{"formula": "non-crystalline InGaZnO₄ formed by cooling at 270 kelvin per picosecond", "case": "O atom (bonded to 2 In, 1 Ga and 1 Zn; 3.65 Å from the defect) at an O vacancy holding two H (charge +2; as one H on metal and a hydroxyl; the missing O was bonded to 1 In, 1 Ga and 2 Zn; nearest metals Ga at 1.8 Å, In at 2.1 Å, Zn at 2.4 Å, Zn at 2.5 Å and In at 3.5 Å)", "xc": "LAK on r2SCAN geometries", "remark": "such values missed their lab check; a learned potential made the glass", "¹⁷O quadrupolar coupling constant C_Q [MHz]": 0.73}